Calculated properties

Task: estimate the r2SCAN meta-GGA result for GaNi5As2 [Immm, #71].
Answer: crystal elongation from the Wulff construction 1.03, equilibrium crystal shape (ECS) flatness 1.009, dominant facet family's share of the equilibrium crystal shape (ECS) area 20 %, weighted surface energy γ̄ (Wulff shape) 1.32 J/m^2, nanoparticle formation energy (size 5 nm) -0.142 eV atom⁻¹ and sphericity Ψ of the equilibrium particle shape 0.96

Q: What does r2SCAN meta-GGA give for Ti2P [P-62m, #189]?
A: The crystal elongation from the Wulff construction is 1, the equilibrium crystal shape (ECS) flatness is 1, the weighted surface energy γ̄ (Wulff shape) is 1.93 J/m^2, the nanoparticle formation energy (size 5 nm) is -0.930 eV atom⁻¹ and the sphericity Ψ of the equilibrium particle shape is 0.95.

Task: estimate the r2SCAN meta-GGA result for CoSc3Sb2 [Pnma, #62].
Answer: crystal elongation from the Wulff construction 1.07, equilibrium crystal shape (ECS) flatness 1.008, dominant facet family's share of the equilibrium crystal shape (ECS) area 26 %, weighted surface energy γ̄ (Wulff shape) 1.04 J/m^2, nanoparticle formation energy (size 5 nm) -0.628 eV atom⁻¹ and sphericity Ψ of the equilibrium particle shape 0.94

Task: estimate the r²SCAN+rVV10 result for CuZr5Sb3 [P63/mcm, #193].
Answer: crystal elongation from the Wulff construction 1.11, equilibrium crystal shape (ECS) flatness 1, dominant facet family's share of the equilibrium crystal shape (ECS) area 53 %, weighted surface energy γ̄ (Wulff shape) 1.59 J/m^2, nanoparticle formation energy (size 5 nm) -0.540 eV atom⁻¹ and sphericity Ψ of the equilibrium particle shape 0.93

Task: estimate the r²SCAN+rVV10 result for In9Ni2 [P6/mmm, #191].
Answer: crystal elongation from the Wulff construction 1, equilibrium crystal shape (ECS) flatness 1.129, dominant facet family's share of the equilibrium crystal shape (ECS) area 27 %, weighted surface energy γ̄ (Wulff shape) 0.76 J/m^2, nanoparticle formation energy (size 5 nm) 0.078 eV atom⁻¹ and sphericity Ψ of the equilibrium particle shape 0.97

Q: What does r2SCAN meta-GGA give for Rh7Ge [Fm-3m, #225]?
A: The crystal elongation from the Wulff construction is 1, the equilibrium crystal shape (ECS) flatness is 1, the dominant facet family's share of the equilibrium crystal shape (ECS) area is 64 %, the weighted surface energy γ̄ (Wulff shape) is 2.07 J/m^2, the nanoparticle formation energy (size 5 nm) is 0.090 eV atom⁻¹ and the sphericity Ψ of the equilibrium particle shape is 0.93.

Task: estimate the r²SCAN+rVV10 result for TaTe5 [Cmcm, #63].
Answer: crystal elongation from the Wulff construction 1.65, equilibrium crystal shape (ECS) flatness 1.42, dominant facet family's share of the equilibrium crystal shape (ECS) area 33 %, weighted surface energy γ̄ (Wulff shape) 0.23 J/m^2, nanoparticle formation energy (size 5 nm) -0.116 eV atom⁻¹ and sphericity Ψ of the equilibrium particle shape 0.85

Task: estimate the r²SCAN+rVV10 result for perovskite FeSrO3.
Answer: crystal elongation from the Wulff construction 1, equilibrium crystal shape (ECS) flatness 1, weighted surface energy γ̄ (Wulff shape) 1.305 J/m^2, nanoparticle formation energy (size 5 nm) -2.241 eV atom⁻¹ and sphericity Ψ of the equilibrium particle shape 0.96